Compound	Symmetry	Case	Functional	Energy relative to the unstrained cell [meV/atom]	Mean in-plane stress, positive in tension [GPa]
3C-silicon carbide	No. 216	+1% equibiaxial strain in (111)	GFN1-xTB (tight binding)	3.406	4.762
Al4NPAs2	No. 111	+2% (001) biaxial strain, out-of-plane dimension fixed	MS2	9.858	4.227